Calculated properties

Within BLYP, Pd2Co2GeSi [P-6m2] (remark: not the ground state) is found to have a computed band gap of 0.00 eV.
Within revPBE, FeNiCdZn [Pmm2, #25] (+2.4% biaxial strain parallel to (001)) is found to have a density of states within about 0.2 eV of the Fermi level of 0.672 states/eV per atom, a mean Fermi velocity of 3.213 10⁵ m/s, a spin polarisation near the Fermi level of -51.88 % and a largest spin moment on one atom of 2.807 μB.
Within GW (G0W0@PBE), HfSiO₄ [F4̄3m, #216] is found to have a computed band gap of 7.03 eV. In experiments on HfSiO4 (amorphous), the band gap is 6.0 eV.
K₂N₂O₃S₃ [Pm, #6] was studied in SCAN, where its computed smallest direct gap equals 1.389 eV.